Computed values

YbAg2Si2 (I4/mmm), (100) surface, 8.3 Å film
functional: HSE06
remark: doubtful
density of states within about 0.2 eV of the Fermi level: 0.300 states/eV per atom

MnB (Cmcm), (001) surface, 13.2 Å film
functional: HSE06
density of states within about 0.2 eV of the Fermi level: 0.222 states/eV per atom
spin polarisation near the Fermi level: -10.76 %
largest spin moment on one atom: 3.491 μB

Ag7Al3 (#25), (110) slab, 9.4 Å slab
functional: vdW-DF3-opt2
density of states within about 0.2 eV of the Fermi level: 0.328 states/eV per atom

Ni7As2Te (#139)
functional: BEEF-vdW
density of states within about 0.2 eV of the Fermi level: 0.694 states/eV per atom

Ti3Al7 (C2/m), (110) surface, 7.5 Å film
functional: r²SCAN+rVV10
density of states within about 0.2 eV of the Fermi level: 0.466 states/eV per atom

Zr2RuZn (#123), (110) slab, 6.9 Å slab
functional: TASK
density of states within about 0.2 eV of the Fermi level: 0.594 states/eV per atom

TaIrNiZn (#119), (100) slab, 3.9 Å slab
functional: PBEsol
density of states within about 0.2 eV of the Fermi level: 0.574 states/eV per atom

TaMoS3Se (#26), 2D form, 1L
functional: MS0
density of states within about 0.2 eV of the Fermi level: 0.376 states/eV per atom